V_O + F near the interface of a-La2O3 on a-SiO2, 6.1 Å from interface 1 on the amorphous La2O3 side
functional: DFT-HSE06
remark: one site in one model; a metastable level; includes a wider rearrangement of the stack; involves a charge at which the stack's own anions bond to each other; this method missed its lab check
Et − Ev (+3/+2), a-La2O3: 1.86 eV